- Al2Ga2Mg (I4/mmm), (100) surface, 4.1 Å thick film: HSE06 calculated band gap 0.0 eV
- MnVTa (Imma), neutral Mn vacancy, 36-atom cell, chemical potentials of the pure elements: r2SCAN formation energy 2.7 eV